Compound; Case; Functional; Remark; Harmonic vibrational wavenumber ν̃ [1/cm]
α-cristobalite SiO2(101) surface with 4.9 single silanol groups per nm²; band of the Mo-Cl stretch of Cl bonded to Mo (one mode per cell) at the reacting site after the step O-MoCl4* + AlEt3 → O-MoEtCl3* + AlEt2Cl (earlier: MoCl5 binds at O-H and loses Cl as HCl), lateral cell size 1.6 nm²; PBEsol; "such values missed their lab check in r2SCAN+rVV10; another conformer than in r2SCAN+rVV10; the product may have lower forms; less sure, as it couples to atoms that were held"; 412